With r2SCAN+rVV10, we obtain for grumiplucite (Bi$_2$HgS$_4$) a slope of E$_g$ versus pressure of -124 meV/GPa, a theoretical dE_g/d ln V of 4.48 eV, a theoretical volume deformation potential of the minimum direct band gap of 4.48 eV and a modulus of hydrostatic compression of 36.1 GPa.
Calculations on BaTcO$_4$I (#12) with r2SCAN+rVV10 yield a m$_e$* (2° from [001]) of 3.0 m_e, an electron m* (∥ b) of 13 m_e and a m$_e$* at 2° from the (100) plane normal of 28 m_e.
With r2SCAN+U, we obtain for Co$_2$MnTi$_3$(PO$_4$)$_6$ (#1) a mean atoms-in-molecules (AIM) basin volume for Co of 10.7 Å^3, a mean atoms-in-molecules (AIM) basin volume for Mn of 9.5 Å^3, a mean atoms-in-molecules (AIM) basin volume for Ti of 6.8 Å^3, a mean atoms-in-molecules (AIM) basin volume for P of 2.8 Å^3 and a mean atoms-in-molecules (AIM) basin volume for O of 15.2 Å^3.
Calculations on ThZrN$_2$Te (#11) with r2SCAN shifted to the HSE06 gap yield a n(589 nm) nearly ⊥ bc of 2.95, a RI at 589 nm (along b) of 3.10 and a refractive index (589 nm, 4° from c) of 3.30.